Q: What does rev-vdW-DF2 give for H absorbed interstitially just under the (100) surface of Mo (1.3 H atoms/nm², most stable site up to 2.15 Å deep)?
A: The vibrational frequency of H in the fixed host (lowest of three modes) is 735 cm⁻¹, the vibrational frequency of H in the fixed host (middle of three modes) is 1356 cm⁻¹ and the vibrational frequency of H in the fixed host (highest of three modes) is 1646 cm⁻¹.